Calculated properties

PBEsol ΔSCF on r2SCAN geometries run on InGaZnO4 (IGZO) (P2/m), Ga self-interstitial, Ga and Zn ordered in rows, charge +1, on the In site with 6 O at 2.15 to 2.21 Å, atom: O with 2 Ga at 2.01 Å, 1 In at 2.10 Å and 2 Zn at 2.20 to 2.45 Å, 2.1 Å from the defect (remark: such values missed their lab check; metastable, as the same atoms form a lower defect) finished: ΔE_B(O 1s) relative to the same site in the perfect lattice = 0.72 eV, O 1s core-level binding energy shift relative to the average over O sites in the perfect crystal = 0.99 eV